Calculated properties

Task: estimate the DFT-LDA result for the TiNiAl₆(0 1 0) surface (space group C2/m) (3.9 Å thick).
Answer: density of states within about 0.2 eV of the Fermi level 0.860 states/eV per atom

Q: What does r²SCAN+SOC give for the Ba₃Ag₂Sn₂(0 0 1) surface (space group C2/m) (7.8 Å thick)?
A: The density of states within about 0.2 eV of the Fermi level is 0.745 states/eV per atom.